{"formula": "spinel LiCr2O4", "xc": "r2SCAN+U", "energy of formation [eV per atom]": -2.25}
{"formula": "Hf2Pt3", "sg": "No. 63", "xc": "r2SCAN", "energy of formation [eV per atom]": -1.18}